single In atom adsorbed at an A-type, square-microfaceted step of Ni(111); RPBE (remark: the same calculation in r2SCAN+rVV10 missed its lab check on barriers); Ed on the upper terrace (hop mechanism): 0.031 eV; migration barrier along the step bottom, by hopping: 0.152 eV; step-descent barrier by hopping, from the upper step edge: 0.204 eV; Ehrlich–Schwöbel barrier via hopping (saddle-point energy at the step minus that on the terrace): 0.218 eV; step-edge exchange barrier for downward transport, referenced to the adatom at the upper edge: 0.684 eV; additional step-edge barrier for exchange descent, taken as descent saddle energy minus terrace saddle energy: 0.697 eV
SiH₃CH₃* → SiH₂CH₃* + H* on CsCl-type RuSi(110), Ru/Si termination, 2.1 C(CH2)3 per nm² precoverage, 0.97 nm² cell, tmm: trimethylenemethane; harmonic transition-state theory on r²SCAN+rVV10//rev-vdW-DF2 (remark: the same calculation in rev-vdW-DF2 missed its lab check on clean surfaces' barriers; it may split as it lands); log10(kf/s⁻¹) at 200 °C: 7.7; log10(kf/s⁻¹) at 300 °C: 8.6; log10(kf/s⁻¹) at 400 °C: 9.3
CH₃ on Si-terminated PtSi(011) (cell axes b < a < c) pre-covered with 5.1 F/nm², 1.58 nm² cell; rev-vdW-DF2 (remark: the surface itself rearranges; the layer rearranges into a higher form than its reference, and a lower one may exist); nearest surface Si distance from adsorbate C: 1.87 Å; C-H bond length of the adsorbed species: 1.10 Å
ordered AlSb₀.₁₂₅As₀.₈₇₅ (F4̄3m, #216), Mgᵢ defect, an ordered alloy; HSE06 (remark: a lower state may be missing; this method missed its lab check); highest thermodynamically stable charge state: 2 e
decomposition Mo((CH₃)₃CN)2(N(CH₃)₂)2(a) → Mo((CH₃)₃CN)2(N(CH₃)₂)(a) + N(CH₃)₂(a) on pre-covered Mo(321), 5.4 CO nm⁻², 1.67 nm² cell; RPBE//rev-vdW-DF2 (remark: the barrier may be far too high, as the path may not begin at the reactant's lowest pose; the reactant is unbound in this method, so this means little); activation energy from the adsorbed reactant: 0.96 eV
the reaction Ru(cymene)(chd)* → Ru(cyclo[CH2CHCHCHCHCH])(cymene)* + H* on Ru(10-15) precovered with 5.9 CO per nm², 1.69 nm² cell, chd: 1,3-cyclohexadiene, cymene: p-cymene; r²SCAN+rVV10//rev-vdW-DF2 (remark: the same calculation in rev-vdW-DF2 missed its lab check on clean surfaces' barriers; the barrier may be too high, as the path starts above the reactants' lowest state); transition-state energy relative to that on the clean surface, both referenced to the gas phase: 1.47 eV
amorphous InZnO_x (In/Zn = 5/1), O atom (bonded to 2 In and 1 Zn; to 3 In and 1 Zn without the defect; 3.68 Å from the defect) at interstitial H (charge +1; as a hydroxyl; nearest metals Zn at 2.5 Å, Zn at 2.5 Å, In at 2.7 Å, In at 2.7 Å and In at 2.8 Å); r2SCAN (remark: such values missed their lab check; a learned potential made the glass); ¹⁷O quadrupole coupling constant (C_Q): -2.57 MHz; η (EFG): 0.81
amorphous GaZnO_x (Ga/Zn = 2/1), Ga atom (bonded to 4 O; 3.00 Å from the defect) at an O vacancy holding one H (charge -1; as H on metal; the missing O was bonded to 2 Ga and 2 Zn; nearest metals Ga at 1.8 Å, Zn at 2.1 Å, Zn at 2.1 Å, Ga at 2.4 Å and Ga at 3.3 Å); r2SCAN (remark: such values missed their lab check; a learned potential made the glass; metals trap two of the electrons; includes a lasting rearrangement of the glass); ⁷¹Ga quadrupole coupling C_Q (eQV_zz/h): 10.7 MHz; η (EFG): 0.44
beta-Ga2O3 (C2/m), Fe on Ga's site next to Ge on Ga's site, charge +1, spin 5/2, on the Ga site with 4 O at a mean 1.84 Å and the Ga site with 6 O at a mean 2.00 Å, about C1 symmetry, nucleus: Ge with 4 O at 1.75 to 1.77 Å, part of the defect, 3.51 Å from the atom with the most spin; PBEsol on HSE06 geometries (remark: the sign means little, as η is near 1); ⁷³Ge NQCC (eQV_zz/h): 18.9 MHz
tetragonal (P42/nmc) ZrO2 with Pr on 18.8% of the cation sites and compensating vacancies on 4.69% of the O sites, stress-free, one quasi-random Zr26Pr6O61 cell; HSE06 (remark: not checked against measurements; the tetragonal cell is distorted, and is tetragonal only on average; nearer to cubic than to tetragonal); one third of the trace of the optical dielectric tensor: 4.56
breaking of the Hf-O bond in a cluster model of HfO₂, Hf(OH)F₂-OHf(OH)₃, on reaction with HF in the aqueous phase, 3 further explicit waters, etchant at 1 mol/L, a path on which the metal first binds the new group; PBE0-D3(BJ)/SMD//B3LYP-D4 (remark: this method missed its lab check; the metal has fewer neighbors than in many solids, so may react far more easily than its film; the metal may hold too few waters; ωB97M-V's barriers on metals are below measured ones; forms with a further bridge, which can be much lower, were left out); Gibbs energy of activation at 25 °C taken as the largest increase from the reactants or any preceding minimum: 57.7 kJ mol⁻¹; log10 of the per-bond transition state theory rate in s⁻¹ at 25 °C in 1 M etchant: 2.7
amorphous In-Zn oxide (In:Zn = 2:1), In atom (bonded to 6 O; 3.76 Å from the defect) at interstitial H (charge +1; as a hydroxyl; nearest metals Zn at 2.4 Å, Zn at 2.5 Å, In at 2.6 Å, Zn at 2.6 Å and Zn at 3.0 Å); r2SCAN (remark: not checked against measurements; a learned potential made the glass; without the cell's charged background, about 0.2 eV higher per unit of positive charge; with the core hole its sign may differ); initial-state ΔBE(In 1s) vs. the In mean in the defect-free film: 0.24 eV; In 1s binding energy shift without final-state effects, relative to the same atom in the absence of the defect: 0.15 eV